Calculated properties

Calculations on monoclinic SrGe2Br5Cl (space group Cm) with r2SCAN+rVV10 yield an average bond length from Br to its 3 closest atoms of 2.887 Å and an average bond length from Cl to its 3 closest atoms of 2.784 Å. With DFT-HSE06, we obtain for monoclinic Sr4BrCl7 (space group Pm) an average bond length from Br to its 3 closest atoms of 3.112 Å and an average bond length from Cl to its 3 closest atoms of 2.964 Å. Calculations on monoclinic Y4O4I3Br (space group Cm) with r2SCAN+D3(BJ) yield an average bond length from Br to its 3 closest atoms of 2.929 Å and an average bond length from I to its 3 closest atoms of 3.126 Å. With r2SCAN+rVV10, we obtain for SrGe2Br3Cl3 (space group Cm) an average bond length from Br to its 3 closest atoms of 2.931 Å and an average bond length from Cl to its 3 closest atoms of 2.749 Å. Calculations on monoclinic BaCa2I4Br2 (space group C2) with DFT-r2SCAN yield an average bond length from Br to its 3 closest atoms of 3.017 Å and an average bond length from I to its 3 closest atoms of 3.250 Å. With r2SCAN+rVV10, we obtain for SrGe2Br6 (space group C2/m) an average bond length from Br to its 3 closest atoms of 2.893 Å.